DFT results

crystal & symmetry & theory & result & experiment \\
\hline
Mg2MnGa3 & Cmcm & r²SCAN & formation energy -0.20 eV per atom & - \\
BaCu2As4 & I4/mmm & r²SCAN & formation energy -0.40 eV per atom & - \\
SrAgAl & P2_13 & linear response in r²SCAN & electron-phonon coupling λ in r2SCAN 0.27 & - \\
NaMgBi & P4/nmm & HSE06 & calculated band gap 0.72 eV & - \\
yavapaiite-type BaSn(PO4)2 & - & r²SCAN & highest vibration at Γ, without the longitudinal shift 1187 cm⁻¹; strongest Raman line between 120 and 400 cm⁻¹ 359 cm⁻¹; scattering efficiency of the strongest Raman line between 120 and 400 cm⁻¹ 91.5 10⁻⁹ per cm and steradian; scattering efficiency of all the Raman lines between 120 and 400 cm⁻¹, longitudinal ones aside 119.8 10⁻⁹ per cm and steradian; share of the strongest Raman line between 120 and 400 cm⁻¹ in the spectrum's area 43 % & - \\
Er3CuSiS7 & P6_3 & r²SCAN & hydrostatic piezoelectric coefficient 12.8 pC/N; least principal strain coefficient in a field along the polar axis -16.5 pC/N; largest piezoelectric shear coefficient 49.6 pC/N; largest coupling of a shear thickness vibration 23.1 % & - \\
Tl2SrO2 & P-3m1 & an optimally tuned hybrid with spin-orbit coupling & calculated band gap 2.56 eV & - \\
Ti2GaC MAX phase & - & PBEsol & phonon-limited resistivity at 300 K along the best direction 10.06 μΩ cm; ratio of the highest to the lowest resistivity by direction 4.64; phonon-limited resistivity at 77 K by Ziman's formula 1.41 μΩ cm; rise of the phonon-limited resistivity with temperature at 300 K 0.42 % per K; Drude lifetime of the electrons at 300 K 24.6 fs; plasma energy in PBEsol 3.82 eV & - \\
KBr2Cl & P2/m & r²SCAN+rVV10, harmonic & lowest optical phonon at Γ (negative if imaginary) by r2SCAN 39 cm⁻¹; highest phonon at Γ without the LO shift by r2SCAN 253 cm⁻¹; lowest phonon among the waves that double the cell (negative if imaginary) by r2SCAN -16 cm⁻¹; most imaginary phonon (negative, or 0 if there is none) by r2SCAN -16 cm⁻¹; top of the phonon spectrum by r2SCAN 261 cm⁻¹ & - \\
AgCuGa2Se4 & I-4 & a calculation of effective masses (r²SCAN on HSE06's structure, without spin-orbit coupling) & distance from the holes' edge to the other spin's 0.00 eV; mean mass of the heavier carrier in r2SCAN 0.73 mₑ & - \\
Ba2CaTaO5(OH) & Cm & at 0 K, r²SCAN & largest clamped Pockels coefficient r 8.96 pm/V; clamped n³r in the best direction 67.5 pm/V; largest clamped n³r over the permittivity along the field 2.30 pm/V & - \\
D022 ZrAl3 & - & PBEsol & resistivity at 300 K 11.5 μΩ cm & - \\
NaGeP & R3m & r²SCAN & density 3.22 g/cm³ & - \\
Ca4Ni5N5 & P4/m & r²SCAN+rVV10 & density 3.93 g/cm³; cohesive energy 4.59 eV/atom; states at Fermi level 0.397 per eV per atom & - \\
CdHSI & Pmn2_1 & DD-r²SCANH with spin-orbit coupling & excess of the least direct gap over the band gap by DD-r2SCANH 0.13 eV & - \\
Tl4SnS3 & I4cm & r²SCAN+rVV10 & density 7.93 g/cm³; energy above competing phases 47 meV/atom; cohesive energy 3.14 eV/atom & Tl4SnS3 (tetragonal, P4/ncc): density = 7.84 g/cm³ \\